DFT results

DFT (r2SCAN) run on SrMgRh [Pnma, no. 62] finished: electrons per atom (filled shells, Rh 4d) = 9.1, band centre from the Fermi level (filled shells, Rh 4d) = -1.48 eV
DFT (r2SCAN) run on CoPt2Cu [R-3m] finished: electrons per atom (filled shells, Co 3d) = 7.7, band centre from the Fermi level (filled shells, Co 3d) = -2.56 eV, electrons per atom (filled shells, Pt 5d) = 9.0, band centre from the Fermi level (filled shells, Pt 5d) = -3.84 eV, electrons per atom (filled shells, Cu 3d) = 9.8, band centre from the Fermi level (filled shells, Cu 3d) = -2.58 eV
DFT (r2SCAN) run on YZn2In [Pmma, no. 51] finished: electrons per atom (filled shells, In 5p) = 2.7, band centre from the Fermi level (filled shells, In 5p) = -2.94 eV
DFT (r2SCAN) run on RhPdZn2 [P4/mmm, no. 123] finished: electrons per atom (filled shells, Rh 4d) = 8.8, band centre from the Fermi level (filled shells, Rh 4d) = -2.01 eV, electrons per atom (filled shells, Pd 4d) = 9.6, band centre from the Fermi level (filled shells, Pd 4d) = -3.04 eV, electrons per atom (filled shells, Zn 3d) = 10, band centre from the Fermi level (filled shells, Zn 3d) = -7.01 eV
DFT (r2SCAN) run on HfZrCo2Ir2Zn2 [P-4m2] finished: electrons per atom (filled shells, Hf 5d) = 3.3, band centre from the Fermi level (filled shells, Hf 5d) = -2.85 eV, electrons per atom (filled shells, Zr 4d) = 3.3, band centre from the Fermi level (filled shells, Zr 4d) = -2.75 eV, electrons per atom (filled shells, Co 3d) = 7.9, band centre from the Fermi level (filled shells, Co 3d) = -1.74 eV
DFT (r2SCAN) run on La2Pt4InSn [P-3m1, no. 164] finished: electrons per atom (filled shells, La 5d) = 2.1, band centre from the Fermi level (filled shells, La 5d) = -2.91 eV, electrons per atom (filled shells, La 4f) = 0.2, band centre from the Fermi level (filled shells, La 4f) = -2.38 eV, electrons per atom (filled shells, Pt 5d) = 9.0, band centre from the Fermi level (filled shells, Pt 5d) = -3.22 eV
DFT (r2SCAN) run on ScRuRhIn [Pmmm, no. 47] finished: electrons per atom (filled shells, Sc 3d) = 1.7, band centre from the Fermi level (filled shells, Sc 3d) = -2.24 eV, electrons per atom (filled shells, Ru 4d) = 7.6, band centre from the Fermi level (filled shells, Ru 4d) = -1.64 eV, electrons per atom (filled shells, Rh 4d) = 8.5, band centre from the Fermi level (filled shells, Rh 4d) = -2.26 eV
r2SCAN+U run on K4Mn3F12 [I41/amd, no. 141] finished: electrons per atom (filled shells, K 3p) = 6.0, band centre from the valence band top (filled shells, K 3p) = -12.34 eV, electrons per atom (filled shells, Mn 3d) = 4.9, band centre from the valence band top (filled shells, Mn 3d) = -3.34 eV, electrons per atom (filled shells, F 2p) = 5.7, band centre from the valence band top (filled shells, F 2p) = -4.25 eV
r2SCAN+U+rVV10 run on TlIn2CrCl6 [P21/c, no. 14] finished: electrons per atom (filled shells, Tl 6s) = 1.9, band centre from the valence band top (filled shells, Tl 6s) = -4.28 eV, electrons per atom (filled shells, Tl 6p) = 0.8, electrons per atom (filled shells, In 5s) = 1.8, band centre from the valence band top (filled shells, In 5s) = -2.22 eV, electrons per atom (filled shells, In 5p) = 0.9
DFT (r2SCAN) run on TaNi2Cu [I4/mmm] finished: electrons per atom (filled shells, Ta 5d) = 4.2, band centre from the Fermi level (filled shells, Ta 5d) = -3.55 eV, electrons per atom (filled shells, Ni 3d) = 8.8, band centre from the Fermi level (filled shells, Ni 3d) = -2.73 eV, electrons per atom (filled shells, Cu 3d) = 9.6, band centre from the Fermi level (filled shells, Cu 3d) = -3.90 eV
DFT (r2SCAN) run on ScCuAu4Al2 [R-3m, no. 166] finished: electrons per atom (filled shells, Sc 3d) = 1.9, band centre from the Fermi level (filled shells, Sc 3d) = -2.42 eV, electrons per atom (filled shells, Cu 3d) = 9.8, band centre from the Fermi level (filled shells, Cu 3d) = -2.71 eV, electrons per atom (filled shells, Au 5d) = 9.6, band centre from the Fermi level (filled shells, Au 5d) = -5.40 eV
r2SCAN+rVV10 run on K3BiPu2Se6 [C2/m] finished: electrons per atom (filled shells, Pu 5f) = 5.3, band centre from the valence band top (filled shells, Pu 5f) = -0.59 eV, electrons per atom (filled shells, Se 4p) = 4.7, band centre from the valence band top (filled shells, Se 4p) = -2.34 eV